DFT results

| Formula | Symmetry | System | Method | Remark | ΔHf [eV per atom] |
|---|---|---|---|---|---|
| ordered Sn0.5Ge0.5 | P63/mmc | - | GGA-PBE | - | 0.20 |
| BeTiNi2 | P4/mmm | - | revPBE | doubtful: it includes the strain energy of another functional's geometry | -0.37 |
| WCrSi4 | C2/m | - | SevenNet-l3i5 (machine-learned potential) | - | -0.34 |
| BiVP2Br2 | Pm | sheet, 1 layer | r²SCAN | doubtful: it includes the strain energy of another functional's geometry | -0.29 |
| SnGeSiN4 | P21/m | - | r2SCAN+D3(BJ) | doubtful: it includes the strain energy of another functional's geometry | -0.40 |
| PbGe3STeSe2 | Pm | - | rev-vdW-DF2 | - | -0.28 |
| MgSn3O4 | I4mm | - | r2SCAN+D3(BJ) | - | -1.70 |
| Hf3Ti3Cr2N8 | Immm | - | WC | doubtful: it includes the strain energy of another functional's geometry | -1.56 |